Ba2NiAg3Si2 (P3m1), at 4 GPa; HSEsol+SOC; volume per atom 22 Å^3/atom
W3NbSi8 (Cmmm); GGA-PBEsol; density of electronic states g(E) within roughly 0.4 eV on either side of the Fermi level 0.215 states/eV per atom
VNbO4 (C2/c); GGA-PBEsol; magnetic moment 0.3 μB/atom
Mg4As2N (I4/mmm); r²SCAN; volume per atom 17 Å^3/atom